Sc2InGaO6 (P-3m1), -1% uniaxial strain along [0001]
functional: PBEsol
energy relative to the unstrained cell: 0.958 meV/atom
uniaxial stress, positive in tension: -2.352 GPa

TiW (P4/nmm, #129)
functional: LDA
volume: 15.5 Å³/atom

ScBr3 (R-3)
functional: rVV10
volume: 30.1 Å³/atom

VMoSi3Ge (Cm), +4.5% biaxial strain in the (100) plane
functional: HSE06
remark: without LO-TO splitting
highest zone-center phonon: 412 cm-1

B2PSb (R3m), at 4 GPa
functional: HSE06
computed smallest direct gap: 2.385 eV

CaHfAu₂ (P4/mmm, #123)
functional: r²SCAN+rVV10
formation energy: -0.62 eV/atom

MnPbAl₂ (I4/mmm, #139)
functional: HSE06
density of states within about 0.2 eV of the Fermi level: 0.392 states/eV per atom
spin polarisation near the Fermi level: -7.66 %
largest spin moment on one atom: 4.422 μB

MgCd₃SSe₃ (R3m, #160), under biaxial strain of +1% in the (0001) plane
functional: r2SCAN
remark: without LO-TO splitting
highest zone-center phonon: 303 cm-1